Calculated properties

| compound | system | method | remark | result |
|---|---|---|---|---|
| Ca/Si co-substituted wurtzite AlN with cation-site fractions of 12.5% Ca and 12.5% Si | single-domain, fully relaxed Al36Ca6Si6N48 supercell, one special quasi-random structure | r²SCAN | the same calculation in r2SCAN+rVV10 missed its lab check | piezoelectric constant d33 5.9 pm/V; piezoelectric constant d31 -2.4 pm/V; piezoelectric constant d15 -3.5 pm/V; piezoelectric constant d33,f of a clamped film (along c) 4.30 pm/V |
| reaction MoO(PhEt)* → MoO* + PhEt* on Mo(110) | PhEt: ethylbenzene | harmonic transition-state theory on optB88-vdW//rev-vdW-DF2 | the same calculation in rev-vdW-DF2 missed its lab check on barriers; the saddle has no imaginary mode on a rigid slab | log10 of the forward rate constant in s⁻¹ (200 °C) 6.3; log10 of the forward rate constant in s⁻¹ (300 °C) 7.4; log10 of the forward rate constant in s⁻¹ (400 °C) 8.2; log10 of the backward rate constant in s⁻¹ (300 °C, per site at unit coverages) 9.2 |
| (110) surface of silicon with every outermost atom terminated by a single hydrogen atom | etch step (*Si)SiF3 + HF(g) + H2O(g) → *SiH + H2O(g) + SiF4(g) (HF breaking the last Si-Si back bond, with H2O as the proton's relay; once the site has reacted with 2 HF), 1.25 nm² surface cell | HSE06-D3(BJ)//r2SCAN+rVV10 | its k-points omit Γ, so the gap may be too wide | calculated gap of the thin slab with its surface states (before the step) 2.50 eV; highest occupied level of the slab (before the step, relative to vacuum) -5.80 eV; lowest unoccupied level of the slab (before the step, relative to vacuum) -3.30 eV |
| polar orthorhombic HfO2 (space group 29) with cation-site Ba at 3.12% and compensating O vacancies on 1.56% of the O sublattice | polar-phase (111) in-plane lattice, ε∥ = -1%, this phase in its lowest-energy epitaxial orientation, single quasirandom Hf31BaO63 supercell | LDA | not checked against measurements | energy relative to the polar Pca21 film 0.0 meV per formula unit |
| InGaZnO4 in the amorphous state | O atom (neighbours Ga at 1.85 Å (which has 3 O), Ga at 1.89 Å (4 O), In at 2.13 Å (6 O); 3.24 Å from the defect) at an O vacancy (charge +1; the missing O was bonded to 2 Ga and 1 Zn; nearest metals Ga at 2.3 Å, Zn at 2.7 Å, Ga at 3.2 Å, Ga at 3.3 Å and Zn at 3.5 Å) | r²SCAN | not checked against measurements; a learned potential made the glass; this form is never the stable one in HSE06 | isotropic ¹⁷O hyperfine coupling -45.2 MHz; principal ¹⁷O hyperfine value (smallest in size) -34.5 MHz; principal ¹⁷O hyperfine value (middle in size) -34.9 MHz; principal ¹⁷O hyperfine value (largest in size) -66.2 MHz |
| Si substituting for Ni at the metastable form of the coincidence interface of Si-terminated NiSi2(111) with N-terminated TiN(111) | 1 antisite/0.88 nm², 7:12 surface-cell match, twist angle 10.9°, strain in TiN of -2.8% and -2.8% | r²SCAN | not checked against measurements; an idealized interface, with no sites tried inside the TiN; the clean interface may be only metastable | segregation energy from a substitutional site in bulk NiSi2 (negative if bound) (most stable site) -2.27 eV |
| Cl substituting for W at the tetragonal WSi2(110)/Ti-terminated TiN(111) coincidence interface | solute occupying the most open W site, one per 0.71 nm², surface cells matched 4:9, rotated by 0.2°, TiN strained 1.2% and 0.4% | r²SCAN | not checked against measurements; an idealized interface, with no sites tried inside the TiN | segregation energy from a substitutional site in bulk WSi2 (negative if bound) -3.44 eV |
| dried a-SiO2 substrate with strained Si exposed at the surface and free OH at 1.4 groups/nm² | reaction [C2H6N]* + MoCl5 → Cl* + [C2H6N]MoCl4 at a full inhibitor layer of (dimethylamino)trimethylsilane (bound by SiMe3(NMe2) → SiC3H9* + C2H6N*; 0.7 per nm²), 1.45 nm² supercell | r2SCAN+rVV10 | one patch of a glass that a learned potential made; the slab has a lower form | reacting Mo-N distance at the transition state 2.05 Å; reacting Cl-Si distance at the transition state 2.20 Å; reacting Mo-Cl distance at the transition state 2.61 Å; reacting N-Si distance at the transition state 2.38 Å |
| HfO2 film on the In-terminated InAs(001) substrate | model's 32 In atoms bonded to four As in the InAs in a stack | PBEsol on HSE06 geometries | atoms' shifts narrowly missed their lab check; one small model of the interface | mean initial-state In 3d binding-energy shift (relative to the mean line inside the InAs) 0.00 eV; lowest initial-state In 3d binding-energy shift (relative to the mean line inside the InAs) -0.17 eV; highest initial-state In 3d binding-energy shift (relative to the mean line inside the InAs) 0.15 eV |
| rhodium–tellurium neutral-atom pair in isolation | state: lowest found, energy reference: free atoms | scalar-relativistic Hartree-Fock | not checked against measurements | interaction energy (1.4 Å apart) 48.37 eV; interaction energy (1.5 Å apart) 31.28 eV; interaction energy (1.6 Å apart) 20.22 eV; interaction energy (1.8 Å apart) 7.944 eV; interaction energy (2 Å apart) 2.603 eV; interaction energy (2.2 Å apart) 0.324 eV |
| V_OH defect (one H inside an O vacancy) in a-In-Ga-Zn-O with In:Ga:Zn = 1:4:1 | averaged over sites | DD-PBE0 | a learned potential made the glass; not checked against measurements; some of its traps are shallow in r2SCAN, and may ionise in a larger cell | transition level below conduction band (+1/-1) -0.06 eV; transition level below conduction band (+1/-1, after any downhill hop at each charge) -0.13 eV |
| amorphous TiO2 surface bearing 4.1 OH groups per nm² | acetic acid adsorbed, 1.46 nm² supercell | r2SCAN+rVV10 | one patch of a glass that a learned potential made | shortest distance from the molecule's O to the surface's Ti 2.16 Å; shortest distance from the molecule's H to the surface's O 1.58 Å; elongation of the molecule's most stretched O-H bond on adsorption 5 %; net Bader charge of the adsorbed molecule 0.03 e |
| adsorbed HCHO on Ir(111) with preadsorbed F at 13.6 atoms/nm² | surface cell area 1.03 nm² | rev-vdW-DF2 | - | shortest bond from adsorbate O to surface Ir 2.06 Å; longest C-H bond length within the adsorbate 1.11 Å; C-O bond length within the adsorbate 1.23 Å |
| Ru(0001), with a quarter layer of O in hcp hollows (2×2) | 1.01 nm² cell | r2SCAN+rVV10 | - | work function 5.29 eV |
| a-Si3N4 with 4.3 NH2/nm² and 4.3 NH/nm² | reaction N-H* + Ru(C6H6)(chd) → N-Ru(C6H6)(chd·H)* (Ru(C6H6)(chd) = (benzene)(1,3-cyclohexadiene)ruthenium) at a full inhibitor layer of acetic acid (bound by AcOH + NH2* → C2H3O2* + NH3; 4.3 per nm²), less one molecule per cell,, cell footprint 1.16 nm², gas pressure set to 10 Pa | transition-state theory on HSE06-D3(BJ)//r2SCAN+rVV10 | not checked against measurements; a spectator ligand has slipped on or left its metal; its edge-sharing tetrahedra may be unusually reactive; one patch of a glass that a learned potential made; the slab has a lower form; with estimated vibrations | Arrhenius activation energy of the reaction from the adsorbed state (250 °C) 2.15 eV; log10 of the rate constant of the reaction from the adsorbed state in s⁻¹ (250 °C) -7.4; log10 of the reverse rate constant in s⁻¹ (250 °C) 6.1; log10 of the forward rate per site in s⁻¹, ignoring the reverse reaction (250 °C) -14.1 |
| TiO2 in the rutile structure | (111) film at 50% of the full misfit strain on RhO2, space group C2/m | r2SCAN+rVV10 | not checked against measurements; its symmetry isn't settled | mean bond length of Ti 1.949 Å; shortest bond of Ti 1.907 Å; effective coordination number of Ti 6; largest displacement of Ti from its ideal site 0.08 Å; largest displacement of O from its ideal site 0.01 Å |
| bond scission of adsorbed CH3C(CH2)NH2 that gives CH2C(CH2)NH2* and H* on copper (111) | - | harmonic transition-state theory on rev-vdW-DF2 | this method missed its lab check on barriers | log10 of the forward rate constant in s⁻¹ (200 °C) 1.7; log10 of the forward rate constant in s⁻¹ (300 °C) 3.5; log10 of the forward rate constant in s⁻¹ (400 °C) 4.8; log10 of the backward rate constant in s⁻¹ (300 °C, per site at unit coverages) 7.1; log10 of the reaction probability per collision from the gas (300 °C) -6.1 |
| the reaction cyclo[C(CH2CH3)CH2CH2CH2CH2]* → cyclo[C(CH2CH3)CH2CH2CH2CH]* + H* on Ni-terminated δ-Ni2Si(100) (axes b < a < c) | - | rev-vdW-DF2 | - | C-H distance in the transition state (breaking bond) 1.40 Å; magnitude of the transition state's imaginary frequency (rigid slab) 520 cm-1; net Bader charge on the adsorbate in the transition state -0.09 e; zero-point correction to the forward barrier -0.08 eV |
| amorphous indium-zinc oxide (1:3 In:Zn) | O atom (bonded to 2 In and 2 Zn; 2.94 Å from the defect) at an O vacancy holding one H (charge -1; as H on metal; the missing O was bonded to 1 In and 3 Zn; nearest metals Zn at 1.9 Å, Zn at 2.0 Å, Zn at 2.1 Å, In at 2.1 Å and Zn at 3.0 Å) | HSE06 on r2SCAN geometries | such values missed their lab check; a learned potential made the glass; it may ionize in a larger cell; metals trap two of the electrons, and in HSE06 such forms are almost never as stable as charge +1 | quadrupole coupling C_Q of ¹⁷O -3.73 MHz |
| In-doped SiGe (F-43m, 3.7×10²⁰ cm⁻³, 1.56% of Ge sites substituted) | ordered alloy, periodic dopants in charge state q = 0, undoped lattice parameters from r2SCAN, w/o SOC | TASK on r2SCAN geometries | not checked against measurements | Fermi level below the valence band edge (undoped host with as many holes in jellium) 0.213 eV |
| amorphous indium-zinc oxide (1:1 In:Zn) | O atom (bonded to 1 In and 3 Zn; 2.77 Å from the defect) at an O vacancy (charge +2; the missing O was bonded to 1 In and 3 Zn; nearest metals Zn at 2.0 Å, Zn at 2.2 Å, Zn at 2.5 Å, In at 2.6 Å and Zn at 3.4 Å) | r²SCAN | such values missed their lab check; a learned potential made the glass | quadrupole coupling C_Q of ¹⁷O -2.45 MHz; field-gradient asymmetry η 0.58 |
| Cu single atom on pristine 1T-phase HfSe2 monolayer, free-standing | - | HSE06+rVV10 on r2SCAN+rVV10 geometries | not checked against measurements; may not be converged | barrier to pass through the sheet from where it lands 2.19 eV |
| wurtzite GaN with Mg on 8.33% of the cation sites and Ti on 8.33% of the cation sites | (0001) film at -2% biaxial strain, one quasi-random Ga40Mg4Ti4N48 cell | GGA-PBEsol | not checked against measurements | electromechanical coupling kt² 1.1 % |
| O vacancy occupied by two H in amorphous In-Ga-Zn oxide with In:Ga:Zn = 4:1:1 | - | HSE06 (relaxed in HSE06) | a learned potential made the glass; not checked against measurements | standard deviation over sites of the reaction energy per H of filling the vacancy from H2 gas (charge +2 when empty and 0 when filled, Fermi level at the conduction band minimum) 0.33 eV |